Calculated properties

cobalt (Co) in Fm-3m, unsupported nanowire of diameter 0.99 nm with its axis along [110], made, 18 atoms per unit cell
functional: RPBE on rescaled PBEsol geometries
remark: a lower magnetic state may have been missed
largest atomic moment, m<sub>max</sub>: 1.86 μB
lowest signed atom-resolved magnetic moment (positive along the largest moment): 1.72 μB
signed sum of atomic magnetic moments in the 18-atom cell: 32.06 μB

adsorbed Al(CH<sub>3</sub>)<sub>3</sub> splitting into adsorbed Al(CH<sub>3</sub>)<sub>2</sub> and adsorbed CH<sub>3</sub> on the Al-terminated (110) facet of Al<sub>3</sub>Ta, precovered with 3.6 N(CH<sub>3</sub>)<sub>2</sub> nm⁻², slab cell with a surface area of 1.4 nm²
functional: RPBE//rev-vdW-DF2
remark: the saddle has no imaginary mode on a rigid slab; the layer rearranges into a higher form than its reference, and a lower one may exist; the barrier may be too low, as DFT didn't follow the whole path; the saddle is mainly another motion than the bond's breaking; it binds differently on the clean surface; the clean surface's value is doubtful
transition-state destabilisation relative to the clean surface, both energies referenced to the gas (positive = less stable): 1.80 eV

6-cation-layer rutile (P42/mnm) TiO<sub>2</sub>(110) slab in vacuum, 2×1 cell, bare, 2 Lu_Ti + 1 V_O per 38 Å² cell, dopants in the second cation layer
functional: one-shot HSE06 on r²SCAN+rVV10 orbitals and geometries
remark: not checked against measurements; one-shot gaps come out too wide in this compound; the k-mesh can miss a band edge; 4f levels left out
E<sub>vac</sub> − E<sub>CBM</sub> at the surface near the dopants: 4.60 eV
electron affinity (E<sub>vac</sub> − E<sub>C</sub>), far face: 4.33 eV
theoretical E<sub>gap</sub> (counting any surface states): 4.02 eV

clean m-HfO<sub>2</sub>(001), Cl atom (bonded to Si, and to 2 Hf of the surface; one of 2 alike) of intact adsorbed SiCl4, adsorbed at a surface density of 0.95 × 10¹⁴ per cm²
functional: PBEsol ΔSCF on r²SCAN+rVV10 geometries
remark: its lab check passed, but had no case like this; the surface is metastable, as it has a lower form; at best metastable, as a reacted form is lower
binding energy E<sub>b</sub> of the chlorine 2p3/2 level with respect to the vacuum level of the surface without adsorbates (calibrated to one measured line): 204.68 eV

one W adatom on the Ti(0001) surface biaxially compressed by 1.5%
functional: transition-state theory on PBEsol
remark: not checked against measurements; the program warned about an electronic state; functionals disagree on its spin
k<sub>hop</sub> per path along the easiest direction (T = 25 °C): 5.9e+08 s⁻¹
k<sub>hop</sub> per path along the easiest direction (T = 100 °C): 2.9e+09 s⁻¹
k<sub>hop</sub> per path along the easiest direction (T = 250 °C): 1.7e+10 s⁻¹
k<sub>hop</sub> per path along the easiest direction (T = 400 °C): 4.7e+10 s⁻¹

antiferroelectric PZO, zinc substituting for lead, at the 4g position with 4 O nearest neighbors at 2.50 Å on average
functional: r²SCAN
unpaired electron count at charge +1: 1
unpaired electron count at charge 0: 0.0
unpaired electron count at charge -2: 0.0

monoclinic ZrO2 in P21/c, Ge on Zr's site next to Hf on Zr's site, charge +1, spin 1/2, about C1 symmetry, nucleus: O with 3 Zr at 2.15 to 2.27 Å and 1 Hf at 2.26 Å, 2.52 Å from the atom with the most spin
functional: r²SCAN on HSE06 geometries
remark: in a test radical the isotropic part was over 25% off the all-electron value
isotropic hyperfine parameter a for ¹⁷O: -6.40 MHz
A<sub>dip</sub>(¹⁷O) (A∥ = A<sub>iso</sub> + 2A_dip): -4.71 MHz

a-InGaZnO<sub>4</sub> terminated by OH at an areal density of 6.9 nm⁻², band of the O-H stretch of hydrogen-bonded OH bonded to Ga and In (one mode per cell) at the reacting site after the step O-GaMe2* + H2O → O-GaMe(OH)* + CH4 (earlier: GaMe3 binds at O-H and loses Me as CH4), 1.2 nm² per periodic cell
functional: r²SCAN+rVV10
remark: not checked against measurements; one small patch, and a learned potential made the glass; the product may have lower forms
IR intensity per cell from the dynamic dipole normal to the surface: 5.3 km/mol